DFT results

r2SCAN meta-GGA predicts that PrRh6Ge4 (space group P-6m2) has a bulk resistivity times mean free path along the axis where the product is largest of 25.7 ×10⁻¹⁶ Ω m². r²SCAN+rVV10 gives monoclinic CoN₂Se₂ (space group C2/m, #12) a 3d-projected local density of states at the Fermi level per eV per cobalt atom of 1.00, a 2p-projected local density of states at the Fermi level per eV per nitrogen atom of 0.003 and a 4p-projected local density of states at the Fermi level per eV per selenium atom of 0.48. r2SCAN meta-GGA predicts that Ni3RhGa4 (space group I4/mmm) has a mean Bader charge on nickel atoms of -0.31 e, a mean Bader charge on rhodium atoms of -0.79 e and a mean Bader charge on gallium atoms of 0.43 e. r2SCAN meta-GGA predicts that orthorhombic CuAuGa intermetallic (space group Ama2, #40) has a 3d-projected local density of states at the Fermi level per eV per copper atom of 0.10, a 5d-projected local density of states at the Fermi level per eV per gold atom of 0.078, a 4s-projected local density of states at the Fermi level per eV per gallium atom of 0.13 and a 4p-projected local density of states at the Fermi level per eV per gallium atom of 0.30. r²SCAN shifted to the HSE06 gap predicts that Zn4MnS5 (space group Cm) has an absorption threshold for vertical transitions at α = 1 μm⁻¹ of 3.56 eV, a computed E_onset − E_g of 0.21 eV, an absorption threshold for vertical transitions at α = 10 μm⁻¹ of 3.95 eV, an α at 589 nm (direct transitions only) of 0.00 per μm and an ideal solar conversion efficiency of a 0.5 micron thick PV cell without phonon-assisted absorption of 1.3 %. HSE06 hybrid DFT predicts that trigonal manganese chloride (MnCl₂) (space group P3̄m1, #164) has a size of the largest magnetic moment inside any manganese atomic sphere of 4.51 μ_B. r²SCAN+rVV10 predicts that orthorhombic C₆H₁₂BNO₆ (space group C222₁, #20) has a VB1–VB2 splitting of 0.02 eV. r2SCAN meta-GGA gives tetragonal FeRu₄Ga₃ intermetallic (space group P4/mmm, #123) a number of 3d electrons per iron atom in filled states of 6.4, a band center ε_3d − E_F of occupied Fe states of -3.58 eV, a number of 4d electrons per ruthenium atom in filled states of 7.5, a band center ε_4d − E_F of occupied Ru states of -2.30 eV, a number of 4s electrons per gallium atom in filled states of 1.0 and a band center ε_4s − E_F of occupied Ga states of -7.52 eV.